Relaxed structures from a DFT study of Ta on Zr's site in ZrO2 (P21/c)

They can include metastable forms and reference structures, such as a clean host or a free molecule. Learned potentials proposed many of the starting structures, and made any amorphous part.

A periodic cell (O96TaZr47, net moment 1 μB), relaxed in HSE06:
144
Lattice="-4.2917 -10.4497 -5.2508 4.2917 -10.4497 5.2508 -11.1685 5.2249 5.2802" pbc="T T T"
Zr -3.396 -10.233 -3.73
O -4.948 -9.105 -2.74
O -4.494 -11.791 -2.502
O -4.495 -6.564 -2.492
O -2.612 -14.768 -1.839
O -7.771 -9.549 -1.821
O -2.617 -9.547 -1.84
O -2.609 -4.317 -1.837
Zr -6.064 -10.67 -1.514
Zr -6.062 -5.446 -1.513
Zr -3.811 -13.286 -1.095
Zr -8.969 -8.059 -1.083
Zr -3.813 -8.059 -1.093
O -2.116 -17.363 -0.772
O -7.26 -12.161 -0.774
O -2.101 -12.159 -0.782
O -12.414 -6.937 -0.766
O -7.261 -6.935 -0.77
O -2.104 -6.935 -0.784
O -0.303 -19.631 -0.127
O -5.376 -14.403 -0.118
O -0.223 -14.405 -0.125
O -10.534 -9.18 -0.106
O -5.377 -9.178 -0.112
O -0.226 -9.178 -0.126
O -10.535 -3.957 -0.109
O -0.224 -3.954 -0.127
O -5.369 -3.949 -0.118
O -4.926 -11.718 0.134
O -10.083 -6.496 0.146
O -4.928 -6.492 0.137
O -3.043 -13.961 0.794
O -8.202 -8.74 0.808
O -3.042 -8.739 0.796
O -13.377 -3.528 0.801
O -8.199 -3.516 0.802
O -3.04 -3.497 0.787
Zr -1.341 -18.065 1.107
Zr -6.493 -12.842 1.113
Zr -1.335 -12.836 1.106
Zr -11.648 -7.613 1.125
Zr -6.492 -7.615 1.117
Zr -1.334 -7.615 1.105
Zr -11.661 -2.394 1.113
Zr -6.49 -2.391 1.113
Zr -1.334 -2.381 1.106
Zr -4.242 -15.453 1.534
Zr 0.905 -15.454 1.524
Zr -9.4 -10.229 1.545
Zr -4.245 -10.227 1.538
Zr 0.918 -10.222 1.535
Zr -9.4 -5.002 1.543
Zr -4.24 -4.997 1.532
Zr 0.907 -5.001 1.526
Zr -4.246 0.224 1.537
O -2.531 -11.35 1.848
O -2.534 -6.121 1.839
O -2.54 -0.898 1.85
O -2.538 -16.57 1.854
O -7.692 -11.351 1.855
O -12.852 -6.127 1.864
O -7.695 -6.13 1.861
O -7.692 -0.904 1.855
O -5.807 -14.333 2.512
O -0.651 -14.325 2.508
O -10.963 -9.11 2.523
O -5.809 -9.108 2.517
O -0.628 -9.111 2.508
O -10.968 -3.883 2.519
O -5.808 -3.883 2.513
O -0.653 -3.879 2.504
O -5.811 1.342 2.515
O -5.359 -17.018 2.765
O -10.521 -11.812 2.774
O -5.36 -11.794 2.766
O -0.191 -11.786 2.759
O -10.518 -6.568 2.777
O -5.359 -6.566 2.764
O -0.206 -6.569 2.754
O -10.517 -1.344 2.772
O -5.36 -1.343 2.765
O -8.626 -14.774 3.418
O -3.476 -14.77 3.426
O -8.636 -9.551 3.441
O -3.472 -9.548 3.423
O 1.736 -9.524 3.424
O -8.632 -4.322 3.431
O -3.474 -4.322 3.419
O -8.632 0.899 3.434
Zr -6.925 -15.899 3.738
Zr -6.936 -10.685 3.748
Zr -1.767 -10.673 3.739
Zr -6.924 -5.448 3.745
Zr -1.767 -5.45 3.735
Zr -6.924 -0.223 3.745
Zr -12.076 -10.675 3.755
Zr -12.079 -5.443 3.754
Zr -12.074 -0.223 3.755
Zr -9.862 -13.325 4.171
Zr -4.677 -13.286 4.164
Zr 0.491 -13.277 4.152
Zr -9.831 -8.058 4.177
Zr -4.678 -8.062 4.165
Zr 0.495 -8.066 4.158
Zr -9.832 -2.835 4.17
Zr -4.674 -2.836 4.165
Zr -9.829 2.392 4.174
O -8.139 -12.177 4.48
O -2.968 -12.159 4.477
O 2.224 -12.134 4.453
O -8.128 -6.928 4.499
O -2.969 -6.938 4.471
O -8.124 -1.712 4.486
O -6.246 -9.184 5.146
O -1.089 -9.182 5.133
O -6.24 -3.956 5.145
O -10.945 -11.724 5.406
O -5.801 -11.725 5.395
O -0.632 -11.72 5.385
O -10.933 -6.489 5.414
O -5.786 -6.501 5.394
O -0.638 -6.492 5.385
O -10.942 -1.269 5.404
O -5.791 -1.27 5.396
O -10.953 3.967 5.381
O -9.069 -8.726 6.075
O -3.909 -8.743 6.052
O 1.231 -8.725 6.056
O -9.063 -3.517 6.059
O -3.907 -3.516 6.05
O -9.067 1.717 6.063
Zr -7.35 -7.622 6.376
Zr -2.198 -7.617 6.361
Zr -7.358 -2.392 6.375
Zr -5.107 -10.231 6.794
Zr -5.11 -5.006 6.796
O -8.556 -11.352 7.113
O -3.401 -6.133 7.102
O -8.556 -0.902 7.116
O -8.509 -6.094 7.151
O -6.666 -9.104 7.775
O -6.703 -3.908 7.776
O -6.229 -6.557 8.025
Ta -7.769 -5.457 8.985

A periodic cell (O96TaZr47, charge +1), relaxed in HSE06:
144
Lattice="-4.2917 -10.4497 -5.2508 4.2917 -10.4497 5.2508 -11.1685 5.2249 5.2802" pbc="T T T"
Zr -3.381 -10.233 -3.721
O -4.941 -9.102 -2.768
O -4.49 -11.794 -2.505
O -4.497 -6.557 -2.49
O -2.616 -14.782 -1.831
O -7.764 -9.548 -1.83
O -2.618 -9.549 -1.837
O -2.604 -4.296 -1.845
Zr -6.061 -10.671 -1.518
Zr -6.066 -5.449 -1.509
Zr -3.808 -13.287 -1.09
Zr -8.967 -8.061 -1.085
Zr -3.811 -8.055 -1.096
O -2.107 -17.395 -0.789
O -7.257 -12.158 -0.775
O -2.097 -12.166 -0.785
O -12.424 -6.929 -0.757
O -7.262 -6.935 -0.771
O -2.106 -6.926 -0.782
O -0.273 -19.71 -0.2
O -5.374 -14.411 -0.113
O -0.218 -14.414 -0.123
O -10.535 -9.177 -0.105
O -5.37 -9.178 -0.123
O -0.227 -9.179 -0.123
O -10.541 -3.953 -0.106
O -5.368 -3.95 -0.122
O -0.229 -3.945 -0.125
O -4.922 -11.721 0.132
O -10.084 -6.495 0.144
O -4.929 -6.491 0.142
O -3.043 -13.963 0.797
O -8.198 -8.743 0.801
O -3.036 -8.736 0.794
O -13.397 -3.503 0.808
O -8.199 -3.519 0.799
O -3.033 -3.49 0.766
Zr -1.356 -18.056 1.111
Zr -6.488 -12.836 1.114
Zr -1.34 -12.838 1.105
Zr -11.642 -7.615 1.127
Zr -6.492 -7.613 1.119
Zr -1.333 -7.612 1.105
Zr -11.656 -2.39 1.12
Zr -6.495 -2.389 1.116
Zr -1.328 -2.394 1.121
Zr -4.249 -15.451 1.535
Zr 0.904 -15.456 1.526
Zr -9.396 -10.228 1.54
Zr -4.24 -10.224 1.532
Zr 0.911 -10.232 1.52
Zr -9.4 -5.001 1.544
Zr -4.237 -4.995 1.534
Zr 0.909 -5.007 1.53
Zr -4.247 0.218 1.538
O -2.537 -16.579 1.847
O -2.524 -11.343 1.845
O -2.533 -6.119 1.842
O -2.533 -0.905 1.838
O -7.691 -11.354 1.857
O -12.851 -6.125 1.864
O -7.696 -6.133 1.866
O -7.693 -0.907 1.86
O -5.813 -14.333 2.514
O -0.655 -14.326 2.511
O -10.964 -9.116 2.525
O -5.804 -9.107 2.514
O -0.593 -9.108 2.52
O -10.971 -3.881 2.521
O -5.807 -3.881 2.512
O -0.654 -3.875 2.506
O -5.809 1.341 2.517
O -5.365 -17.015 2.762
O -10.516 -11.818 2.767
O -5.355 -11.792 2.764
O -0.189 -11.788 2.758
O -10.519 -6.571 2.776
O -5.358 -6.561 2.775
O -0.206 -6.567 2.759
O -10.52 -1.34 2.774
O -5.357 -1.341 2.763
O -8.636 -14.767 3.424
O -3.478 -14.773 3.421
O -8.631 -9.547 3.436
O -3.465 -9.538 3.419
O -8.634 -4.32 3.433
O -3.468 -4.311 3.412
O -8.63 0.897 3.439
O 1.769 -9.586 3.451
Zr -6.925 -15.898 3.745
Zr -12.075 -10.676 3.75
Zr -6.925 -10.676 3.743
Zr -1.771 -10.674 3.74
Zr -6.927 -5.445 3.747
Zr -1.77 -5.449 3.736
Zr -6.921 -0.225 3.748
Zr -12.077 -5.444 3.755
Zr -12.078 -0.219 3.755
Zr 0.46 -13.288 4.142
Zr -9.836 -13.292 4.164
Zr -4.679 -13.287 4.164
Zr -9.83 -8.062 4.174
Zr -4.673 -8.06 4.166
Zr 0.483 -8.055 4.169
Zr -9.833 -2.832 4.172
Zr -4.674 -2.831 4.162
Zr -9.818 2.378 4.185
O 2.223 -12.082 4.423
O -8.132 -12.168 4.481
O -2.968 -12.159 4.477
O -8.133 -6.92 4.509
O -2.972 -6.927 4.483
O -8.125 -1.715 4.491
O -6.246 -9.176 5.145
O -1.085 -9.183 5.135
O -6.239 -3.953 5.148
O -10.952 -11.743 5.405
O -5.8 -11.721 5.396
O -0.629 -11.724 5.382
O -10.932 -6.49 5.414
O -5.794 -6.501 5.423
O -0.625 -6.509 5.382
O -10.943 -1.266 5.406
O -5.791 -1.27 5.393
O -10.98 3.98 5.37
O 1.241 -8.737 6.045
O -9.064 -8.725 6.072
O -3.905 -8.747 6.051
O -9.068 -3.518 6.072
O -3.907 -3.518 6.051
O -9.072 1.721 6.07
Zr -7.356 -7.629 6.371
Zr -2.202 -7.619 6.367
Zr -7.361 -2.396 6.371
Zr -5.104 -10.232 6.794
Zr -5.101 -4.994 6.791
O -8.557 -11.345 7.115
O -3.42 -6.143 7.117
O -8.553 -0.901 7.114
O -8.514 -6.092 7.176
O -6.655 -9.089 7.774
O -6.718 -3.933 7.789
O -6.285 -6.527 8.091
Ta -7.791 -5.469 9.008

A periodic cell (O96TaZr47, charge +1), relaxed in HSE06:
144
Lattice="-4.2917 -10.4497 -5.2508 4.2917 -10.4497 5.2508 -11.1685 5.2249 5.2802" pbc="T T T"
Zr -3.381 -10.233 -3.722
O -4.941 -9.101 -2.769
O -4.489 -11.794 -2.506
O -4.497 -6.557 -2.492
O -2.616 -14.782 -1.832
O -7.764 -9.548 -1.831
O -2.618 -9.549 -1.838
O -2.604 -4.295 -1.846
Zr -6.061 -10.671 -1.519
Zr -6.066 -5.449 -1.51
Zr -3.808 -13.287 -1.091
Zr -8.967 -8.061 -1.087
Zr -3.81 -8.055 -1.097
O -2.107 -17.394 -0.79
O -7.256 -12.158 -0.776
O -2.096 -12.166 -0.786
O -12.423 -6.929 -0.758
O -7.261 -6.934 -0.773
O -2.105 -6.926 -0.783
O -0.272 -19.71 -0.201
O -5.374 -14.411 -0.114
O -0.217 -14.414 -0.124
O -10.535 -9.177 -0.106
O -5.37 -9.178 -0.124
O -0.227 -9.179 -0.124
O -10.541 -3.953 -0.107
O -5.368 -3.95 -0.123
O -0.229 -3.944 -0.127
O -4.922 -11.72 0.13
O -10.084 -6.494 0.142
O -4.929 -6.49 0.141
O -3.043 -13.962 0.796
O -8.198 -8.743 0.8
O -3.035 -8.736 0.793
O -13.397 -3.502 0.807
O -8.198 -3.519 0.798
O -3.032 -3.489 0.765
Zr -1.356 -18.055 1.11
Zr -6.488 -12.836 1.113
Zr -1.339 -12.838 1.103
Zr -11.641 -7.615 1.126
Zr -6.492 -7.613 1.118
Zr -1.333 -7.612 1.104
Zr -11.656 -2.39 1.118
Zr -6.495 -2.389 1.114
Zr -1.328 -2.394 1.119
Zr -4.249 -15.451 1.534
Zr 0.905 -15.456 1.525
Zr -9.395 -10.228 1.539
Zr -4.24 -10.224 1.531
Zr 0.911 -10.232 1.519
Zr -9.399 -5.001 1.543
Zr -4.236 -4.995 1.533
Zr 0.909 -5.006 1.529
Zr -4.246 0.218 1.537
O -2.537 -16.579 1.846
O -2.523 -11.343 1.844
O -2.532 -6.119 1.841
O -2.532 -0.905 1.837
O -7.691 -11.354 1.856
O -12.85 -6.124 1.863
O -7.696 -6.133 1.865
O -7.693 -0.906 1.859
O -5.813 -14.333 2.513
O -0.654 -14.326 2.51
O -10.964 -9.116 2.524
O -5.804 -9.107 2.513
O -0.593 -9.108 2.518
O -10.97 -3.881 2.52
O -5.807 -3.881 2.511
O -0.654 -3.875 2.504
O -5.809 1.341 2.516
O -5.365 -17.015 2.76
O -10.516 -11.817 2.766
O -5.355 -11.791 2.762
O -0.189 -11.788 2.757
O -10.518 -6.571 2.775
O -5.358 -6.561 2.774
O -0.206 -6.567 2.757
O -10.52 -1.339 2.772
O -5.357 -1.341 2.761
O -8.636 -14.767 3.422
O -3.478 -14.773 3.42
O -8.63 -9.547 3.435
O -3.464 -9.538 3.418
O -8.634 -4.32 3.432
O -3.468 -4.311 3.41
O -8.63 0.897 3.438
O 1.769 -9.586 3.45
Zr -6.925 -15.898 3.743
Zr -12.074 -10.676 3.749
Zr -6.925 -10.676 3.741
Zr -1.771 -10.674 3.739
Zr -6.926 -5.444 3.746
Zr -1.77 -5.449 3.735
Zr -6.92 -0.225 3.747
Zr -12.077 -5.444 3.754
Zr -12.078 -0.219 3.754
Zr 0.46 -13.287 4.141
Zr -9.836 -13.292 4.162
Zr -4.678 -13.286 4.163
Zr -9.83 -8.062 4.173
Zr -4.673 -8.06 4.165
Zr 0.484 -8.055 4.168
Zr -9.833 -2.832 4.17
Zr -4.674 -2.831 4.161
Zr -9.817 2.378 4.184
O 2.223 -12.082 4.421
O -8.132 -12.167 4.48
O -2.968 -12.158 4.475
O -8.133 -6.92 4.508
O -2.971 -6.927 4.482
O -8.125 -1.715 4.49
O -6.246 -9.176 5.144
O -1.084 -9.183 5.133
O -6.239 -3.953 5.147
O -10.952 -11.742 5.404
O -5.799 -11.721 5.394
O -0.629 -11.724 5.38
O -10.932 -6.489 5.413
O -5.794 -6.5 5.421
O -0.625 -6.509 5.38
O -10.943 -1.265 5.405
O -5.791 -1.27 5.392
O -10.98 3.98 5.368
O -3.905 -8.747 6.05
O 1.241 -8.736 6.044
O -3.907 -3.518 6.049
O -9.064 -8.725 6.071
O -9.068 -3.518 6.071
O -9.072 1.721 6.069
Zr -7.355 -7.629 6.37
Zr -2.202 -7.619 6.366
Zr -7.361 -2.396 6.37
Zr -5.104 -10.232 6.793
Zr -5.101 -4.994 6.79
O -8.556 -11.344 7.114
O -3.42 -6.143 7.116
O -8.552 -0.901 7.113
O -8.513 -6.092 7.175
O -6.655 -9.088 7.773
O -6.718 -3.932 7.787
O -6.285 -6.526 8.09
Ta -7.791 -5.468 9.006
